Sc$_2$AgGa$_2$ in P4/mbm by vdW-DF3-opt2 → average DOS within approximately ±0.2 eV of the Fermi level 0.674 states/eV per atom
CuInSn in P4$_2$/mmc by DFT (PBEsol) → average DOS within approximately ±0.2 eV of the Fermi level 0.345 states/eV per atom
TiAuAl in P-6m2 by OFR2 → average DOS within approximately ±0.2 eV of the Fermi level 0.755 states/eV per atom, average electron speed at the Fermi level 3.199 10⁵ m/s
Co$_3$Si in I4/mcm by DFT (PBEsol) → average DOS within approximately ±0.2 eV of the Fermi level 1.317 states/eV per atom, spin polarization P close to the Fermi level -22.83 %, highest spin moment of any atom 0.678 μB
Mg3Y2Au4 in P-3m1, (0001) surface, 9.5 Å film by MS0 → average DOS within approximately ±0.2 eV of the Fermi level 0.530 states/eV per atom
Ca$_4$Au$_5$In(110) in P4/mmm, slab thickness = 7.6 Å by r2SCAN meta-GGA → average DOS within approximately ±0.2 eV of the Fermi level 0.555 states/eV per atom
HfTaSi, (100)-oriented film, thickness: approx. 11 Å, indexing: ordered cell by r2SCAN meta-GGA → average DOS within approximately ±0.2 eV of the Fermi level 0.655 states/eV per atom
Sr$_4$In$_2$Ga(10-11) in R-3m, slab thickness = 14.3 Å by r2SCAN meta-GGA → average DOS within approximately ±0.2 eV of the Fermi level 0.950 states/eV per atom
NbAu$_4$(110) in I4/m, slab thickness = 9.0 Å by r2SCAN meta-GGA → average DOS within approximately ±0.2 eV of the Fermi level 0.586 states/eV per atom
Sc2FePt, (110) film, about 11 Å thick, with Co for the outermost Fe by r2SCAN meta-GGA → average DOS within approximately ±0.2 eV of the Fermi level 0.616 states/eV per atom
HfNbN$_2$(100) in Pbcm, slab thickness = 12.2 Å by HISS+SOC → average DOS within approximately ±0.2 eV of the Fermi level 0.299 states/eV per atom
CrNi$_2$(001) in I4/mmm, slab thickness = 10.7 Å by r2SCAN+rVV10 → average DOS within approximately ±0.2 eV of the Fermi level 1.221 states/eV per atom